Al substituting for Ti at the (131) twin boundary in C54 TiSi2, substituting on the most open Ti site, one solute atom per 0.73 nm², with a the shortest axis and c the longest / r2SCAN (remark: not checked against measurements) / segregation energy E_seg (zero: solute substituting in bulk TiSi2, negative: bound): -0.51 eV
As substituting for Si at the coincidence interface of C54 TiSi2(001) with Si-terminated 3C-SiC(111), one solute atom per 0.59 nm², matched at 3:7 surface cells, rotated by 10.7°, SiC strained by 1.6% and 1%, with a the shortest axis and c the longest / PBEsol (remark: not checked against measurements; an idealized interface, with no sites tried inside the SiC) / ΔE_seg for the lowest-energy segregation site, bulk TiSi2 substitutional reference (negative = attractive): 0.00 eV
P substituting for Ti at the coincidence interface of C54 TiSi2(001) with Ti-terminated TiN(111), substituting for Ti 0.9 Å from the interface plane, one solute atom per 1.38 nm², matched at 7:19 surface cells, rotated by 4.2°, TiN strained by -3.1% and -3.6%, with a the shortest axis and c the longest / r2SCAN (remark: not checked against measurements; an idealized interface, with no sites tried inside the TiN; the host has moments that may be an artifact; the interface was relaxed in a higher electronic state; the solute relaxes over 1 Å off that site) / segregation energy E_seg (zero: solute substituting in bulk TiSi2, negative: bound): -3.25 eV
S substituting for Si at the coincidence interface of C54 TiSi2(001) with bcc Ta(110), 1 solute atom per 1.18 nm², 6:15 surface cell match, 10.7° rotation, Ta strained by 1.6% and 0.2%, a < b < c setting / r2SCAN (remark: not checked against measurements; an idealized interface, with no sites tried inside the Ta) / ΔE_seg for the lowest-energy segregation site, bulk TiSi2 substitutional reference (negative = attractive): -0.85 eV
substitutional Al on the Ti site at the coherent C54 TiSi2(001)/O-terminated α-quartz SiO2(0001) interface, 1 solute per 0.59 nm², 1:1 surface-cell coincidence, twist 0.1°, SiO2 strain -2.9% and -3.4%, axes set so that a < b < c / RPBE (remark: not checked against measurements; an idealized interface, with no sites tried inside the SiO2; the solute relaxes over 1 Å off that site) / ΔE_seg for the lowest-energy segregation site, bulk TiSi2 substitutional reference (negative = attractive): -2.61 eV
Si substituting for Ti at the metastable form of the coincidence interface of C54 TiSi2(001) with N-terminated wurtzite AlN(000-1), substituting for Ti 0.8 Å from the interface plane, one antisite atom per 0.79 nm², matched at 4:9 surface cells, rotated by 0.1°, AlN strained by 2.5% and 1.9%, with a the shortest axis and c the longest / r2SCAN (remark: not checked against measurements; an idealized interface, with no sites tried inside the AlN; the clean interface may be only metastable; the antisite atom relaxes over 1 Å off that site) / segregation energy E_seg (zero: solute substituting in bulk TiSi2, negative: bound): -3.41 eV